compound; symmetry; case; method; remark; result; lab value
ordered Ga0.5Al0.5BN2; Cm; -2.4% biaxial strain in the (100) plane; SevenNet-l3i5 (machine-learned potential); -; "energy relative to the unstrained cell 17.43 meV/atom; mean in-plane stress, positive in tension -14.30 GPa"; -
TaMnIrTl; F-43m; -; TM; -; density of states within about 0.4 eV of the Fermi level 0.653 states/eV per atom; -
FeB; P-6m2; +2.25% biaxial strain in the (11-20) plane; SCAN; -; "density of states within about 0.2 eV of the Fermi level 0.416 states/eV per atom; mean Fermi velocity 3.809 10⁵ m/s; energy relative to the unstrained cell 15.77 meV/atom; mean in-plane stress, positive in tension 13.76 GPa"; -
Ba2IrZnO6; Fm-3m; -; SCAN+rVV10; not the ground state; net magnetic moment 0.30 μB per atom; -
gamma-InSe; R3m; at 3 GPa; GW (G₀W₀@PBEsol); -; calculated band gap 1.11 eV; InSe (rhombohedral, R3m) at ambient pressure: band gap = 1.32 eV (indirect)
Nb2V3Ni; R-3m; -; DFT-r2SCAN; -; volume 14.5 Å³ per atom; -
Au3AlGa2Se6; C2/m; -; DFT-r2SCAN; -; calculated band gap 0.61 eV; -
CsInSe2; C2/c; -; DFT-HSE06; -; calculated smallest direct gap 2.971 eV; -